First-principles data

Nb3S2Te4 (P3m1), at 4.5 GPa by r2SCAN+D3(BJ) -> mean density of states in a window of roughly ±0.2 eV centred on EF 0.957 states/eV per atom
Hf2NbGa2 (P4/mbm) by PBEsol -> mean density of states in a window of roughly ±0.2 eV centred on EF 0.848 states/eV per atom, Hill-averaged shear modulus GH 88.65 GPa, Young's modulus E in the Hill approximation 221.2 GPa, elastic stiffness constant C11 260.8 GPa, elastic stiffness constant C12 92.22 GPa, elastic stiffness constant C13 101.6 GPa
Na5CuN2 (I4/mmm), +1% uniaxial strain along [001] by PBEsol -> mean density of states in a window of roughly ±0.2 eV centred on EF 0.431 states/eV per atom, ΔE vs. the undeformed cell 0.649 meV atom⁻¹, uniaxial stress (tension positive) 1.057 GPa
mitrofanovite Pt3Te4 (R-3m) by r2SCAN+rVV10 -> mean density of states in a window of roughly ±0.2 eV centred on EF 0.307 states/eV per atom
Ti₅In₂ (No. 12), -3% uniaxial strain along [001] by vdW-DF-C09 -> mean density of states in a window of roughly ±0.2 eV centred on EF 1.073 states/eV per atom
Ti₅Al (No. 65), +1.6% biaxial strain in the (001) plane, other dimensions held by PBEsol (remark: doubtful: the average over energy may be far from the value at the Fermi level itself, and can even change the other way) -> mean density of states in a window of roughly ±0.2 eV centred on EF 1.303 states/eV per atom
Ta₂PdSb₃ (No. 115) by BLYP -> mean density of states in a window of roughly ±0.2 eV centred on EF 0.712 states/eV per atom, Hill-averaged shear modulus GH 44.18 GPa, Young's modulus E in the Hill approximation 116.8 GPa, elastic stiffness constant C11 145.1 GPa, elastic stiffness constant C12 90.05 GPa, elastic stiffness constant C13 82.89 GPa
Pd4Cu3Sn2 (C2/m), +2% biaxial strain in the (100) plane, other dimensions held by PBEsol -> mean density of states in a window of roughly ±0.2 eV centred on EF 0.295 states/eV per atom, ΔE vs. the undeformed cell 12.55 meV atom⁻¹, average in-plane normal stress (+ tensile, − compressive) 6.493 GPa